Q: What does r2SCAN give for rhombohedral AlF3?
A: The G_Hill is 70.38 GPa, the aggregate Young's modulus Y (VRH) is 140.1 GPa, the C11 is 121.5 GPa, the C12 is -45.04 GPa, the C13 is 35.93 GPa and the C33 is 193.0 GPa.

Q: What does MACE-MPA-0 (machine-learned potential) give for YAgO2 [C2/m]?
A: The G_Hill is 27.87 GPa, the aggregate Young's modulus Y (VRH) is 76.07 GPa and the Voigt-Reuss-Hill Poisson ratio ν_VRH is 0.365.

Task: estimate the MACE-MPA-0 (machine-learned potential) result for LaZrCo2Si2 [No. 164].
Answer: G_Hill 59.30 GPa, aggregate Young's modulus Y (VRH) 152.1 GPa, C11 226.4 GPa, C12 95.87 GPa, C13 55.12 GPa and C33 192.7 GPa

Q: What does rVV10 give for ordered InGaTe0.5Se2.5 [No. 8]?
A: The G_Hill is 14.26 GPa, the aggregate Young's modulus Y (VRH) is 37.40 GPa, the highest Gamma-point phonon wavenumber of the calculated cell is 251.1 cm^-1, the formation energy referenced to the Cmc21 phases of InGaSe3 and InGaTe3 is 1.366 meV per atom and the Voigt-Reuss-Hill Poisson ratio ν_VRH is 0.311.